Formula, Symmetry, Case, Theory, E_B referred to the valence-band maximum (VBM) [eV]
tetragonal ordered Ga0.5Al0.5Sb, P-4m2, Al 2p3/2 core level, HSE06, 73.00